Simulation summary

ordered Hf<sub>0.25</sub>Zr<sub>0.75</sub>O<sub>2</sub> (Amm2, orthorhombic), N substituting for O (site 1 of 6), x_N = 6.25% by PBE -> lattice constant a 3.614 Å, lattice constant b 7.315 Å, lattice constant c 10.47 Å, mean distance from the doped site to its 2 nearest neighbours 2.091 Å, change in volume per atom 0.716 %
CrKS<sub>2</sub> (R-3m, rhombohedral), (11-20) surface, 3.6 Å thick film by r2SCAN -> surface energy 0.43 J/m2
ordered Mg<sub>0.75</sub>Zn<sub>0.25</sub>O (C2/m, monoclinic), (010) surface, 7.5 Å thick film by PBEsol+D3(BJ) -> ionization energy 4.33 eV
Ta<sub>2</sub>AlLaO<sub>8</sub> (C2, monoclinic), neutral vacant O site (site 2 of 4), supercell size: 36 atoms by r2SCAN -> largest shift of a host atom 0.913 Å
TaLaBa<sub>2</sub>O<sub>6</sub> (R-3, rhombohedral) by HSE06@PBE -> calculated widest gap near the Fermi level 5.441 eV, calculated gap between filled and empty levels 5.441 eV
Pb3 S1 Se1 Te1 (P3m1), (11-20) surface plane, 8.7 Å film by PBEsol -> ionization energy 4.76 eV
AlInPAs (P3m1, trigonal), (11-20) surface, 6.2 Å thick film by HSE06@PBE -> calculated smallest direct gap 1.611 eV
Al<sub>3</sub>Ga<sub>3</sub>PSb<sub>5</sub> (P3m1, trigonal), neutral vacant Al site (site 1 of 3), 36-atom cell, chemical potentials of the pure elements by LDA (remark: doubtful) -> formation energy 2.12 eV
α-SnO (P4/nmm) by rVV10 -> density of states within about 0.2 eV of the Fermi level 0.035 states/eV per atom
Ti<sub>2</sub>LaKO<sub>6</sub> (Amm2, orthorhombic) by PBE -> lattice constant a 7.860 Å, lattice constant b 5.586 Å, lattice constant c 5.606 Å
Fe<sub>2</sub>B (I4/mcm, tetragonal), Mn substituting for Fe, x_Mn = 25% by PBEsol (remark: doubtful) -> net spin moment of the cell 5.396 μB
Sc<sub>2</sub>YN<sub>3</sub> (P-3m1, trigonal), neutral vacant N site (next to 6 Sc), 24-atom cell, chemical potentials of the pure elements by PBEsol -> formation energy 3.55 eV